DFT results

Task: estimate the DFT-r2SCAN result for BaThCd4 (P6/mmm).
Answer: cell volume per atom 30.1 A^3/atom

Q: What does r2SCANh give for BiScO₃ (R3c)?
A: The magnetic moment per atom is 0.00 μB per atom.

Task: estimate the DFT-r2SCAN result for a (001) slab of LaMn₂Si₂ (I4/mmm).
Answer: surface energy 1.47 J m-2

Q: What does DFT-r2SCAN give for rock-salt ScS (Fm3̄m)?
A: The surface energy of the most stable facet and termination is 0.58 J m-2 and the Φ (lowest-energy face, lowest-energy termination) is 2.76 eV.

Q: What does DFT-r2SCAN give for FeCo5Ga2 (I4/mmm)?
A: The cell volume per atom is 11.6 A^3/atom.

Task: estimate the r2SCAN+U result for a (001) slab of K2NiF4-type Sr₂VO₄ (on: anion).
Answer: anion-site adsorption energy of CH₃ 1.30 eV

Task: estimate the DFT-r2SCAN result for Y₂Pt₇Ga₁₂ (P6̄).
Answer: shear modulus of elasticity 41 GPa and Young's modulus (Y) 113 GPa

Q: What does TASK give for La₅Ge₃N (P6₃/mcm)?
A: The theoretical band gap E_g is 0.00 eV.

Q: What does r2SCAN+rVV10 give for CaAgBi₂ (P4/nmm)?
A: The magnetic moment per atom is 0.00 μB per atom.

Task: estimate the r2SCAN+rVV10, against HSE06's band edges result for Sn at the As position (Sn_As) in α-As₄S₄.
Answer: donor CTL below the CB minimum 1.91 eV, E_A − E_V 1.10 eV, trap depth of the deepest defect level, relative to the nearest band edge 1.10 eV, peak emission energy E_em of the defect 0.98 eV and classical barrier for nonradiative carrier capture 1.35 eV

Task: estimate the DFT-r2SCAN result for Ag₈Mg₃Ga₄MoF₂₈ (Pm).
Answer: largest atomic magnetic moment 1.68 Bohr magnetons, μ_0M_s 0.00 T and E(lowest non-FM order) − E(FM) -27 meV per magnetic atom

Task: estimate the DFT-r2SCAN result for LaAuS₂ (Pbcm).
Answer: theoretical band gap E_g 1.60 eV

Q: What does DFT-HSE06 give for alpha-RbN3 (I4/mcm)?
A: The theoretical smallest direct gap is 5.54 eV and the theoretical band gap including spin-orbit coupling is 5.54 eV.

Task: estimate the DFT-HSE06 result for ordered Mg₀.₁₂₅Cd₀.₈₇₅O (P3m1).
Answer: magnetic moment per atom 0.00 μB per atom

Task: estimate the r2SCAN+rVV10 result for Sn3Ge (P-4m2) (face: (1 0 3)).
Answer: area fraction of {103} facets in the Wulff shape 0.0 %

Task: estimate the DFT-r2SCAN result for Rh₇As (Fm3̄m).
Answer: mass density 11.93 g/cm³, energy relative to competing phases 116 meV/atom, cohesive energy 5.20 eV per atom and DOS(E_F) 0.97 per eV per atom